Q: What does r2SCAN meta-GGA give for MoN3Y2 [P-1, triclinic]?
A: The atomic volume is 12.8 Å³ per atom.

Task: estimate the r²SCAN+rVV10 result for I6N4O5Y4Zr4 [P-4m2, tetragonal].
Answer: atomic volume 22.5 Å³ per atom

Q: What does r2SCAN meta-GGA give for B6Mo2SiTa2 [Cmmm, orthorhombic]?
A: The atomic volume is 9.8 Å³ per atom.

Task: estimate the r²SCAN+U result for TiTc2O6 [Pbcn] (no spin).
Answer: atomic volume 10.3 Å³ per atom

Q: What does r2SCAN meta-GGA give for AlBN2 [I-42d, tetragonal]?
A: The atomic volume is 8.0 Å³ per atom.

Q: What does r²SCAN+U+rVV10 give for O4STi [P1, triclinic]?
A: The atomic volume is 15.1 Å³ per atom.

Q: What does r2SCAN meta-GGA give for V2CuSn [C2/m]?
A: The atomic volume is 15.4 Å³ per atom.

Q: What does r²SCAN+rVV10 give for AlAs3Zn3 [Cm, monoclinic] (nonmagnetic calculation)?
A: The atomic volume is 20.7 Å³ per atom.

Q: What does r²SCAN+rVV10 give for ZnPtS2 [P-3m1]?
A: The atomic volume is 19.3 Å³ per atom.

Task: estimate the r²SCAN+U result for BaFe6As4O20 [Pm].
Answer: atomic volume 15.3 Å³ per atom

Task: estimate the r2SCAN meta-GGA result for SrTa3O4 [Amm2].
Answer: atomic volume 14.2 Å³ per atom

Q: What does r²SCAN+U give for B2CrHLiO6 [C2, monoclinic]?
A: The atomic volume is 7.5 Å³ per atom.